Formula, Case, Functional, Remark, Result
(101) surface of α-cristobalite SiO₂ with a single-silanol density of 4.9 nm⁻², "C atom (in C8H19MoN2; bonded to 3 H and C; one of 6 alike) of the adsorbed product of the step O-Mo(NtBu)2(NMe2)* → O-MoH(NtBu)2* + MeN=CH2 (earlier: Mo(NtBu)2(NMe2)2 binds at O-H and loses NMe2 as HNMe2), coverage = 0.61/nm2", r²SCAN on r²SCAN+rVV10 geometries, the product may have lower forms, "ground-state QTAIM charge of C 0.05 e; Bader charge on core-ionised C, counting the hole's positive charge -1.08 e; adsorbate Bader electron gain in the core-hole state (overstates charge transfer) 0.09; range of initial-state C 1s core-level shifts among like atoms (max − min) 0.36 eV"
Ir(111)-(2×2) with 0.25 ML of O in fcc sites, "C atom (in C4H10AlO; bonded to 3 H and Al) of reacted AlMe2(OiPr) (split into C4H10AlO (on Ir and O) and CH3 (on O)), coverage = 0.98/nm2", r²SCAN on r²SCAN+rVV10 geometries, other products may be lower, "ground-state QTAIM charge of C -0.75 e; Bader charge on core-ionised C, counting the hole's positive charge -1.35 e; adsorbate Bader electron gain in the core-hole state (overstates charge transfer) 0.39"
"HfO₂ (amorphous, 6.7 surface OH per nm²)", "C atom (bonded to 2 H, N and C; one of 2 alike) of intact adsorbed trimethyl(pyrrolidino)silane, coverage = 0.84/nm2", r²SCAN on r²SCAN+rVV10 geometries, "one small patch, and a learned potential made the glass", "ground-state QTAIM charge of C 0.31 e; Bader charge on core-ionised C, counting the hole's positive charge -0.79 e; adsorbate Bader electron gain in the core-hole state (overstates charge transfer) 0.11; range of initial-state C 1s core-level shifts among like atoms (max − min) 0.27 eV"
"Si(100)-(2×1) with two H atoms per dimer, one at each end", "C atom (in C13H17HfO; bonded to 3 H and C; 3.8 Å above the adsorbate-free surface's top heavy atom) of the adsorbed product of the step Si-H* + Hf(MeCp)2Me(OMe) → Si-Hf(MeCp)2(OMe)* + CH4, coverage = 0.85/nm2", r²SCAN on r²SCAN+rVV10 geometries, the product may have lower forms, "ground-state QTAIM charge of C 0.08 e; Bader charge on core-ionised C, counting the hole's positive charge -1.13 e; adsorbate Bader electron gain in the core-hole state (overstates charge transfer) 0.15"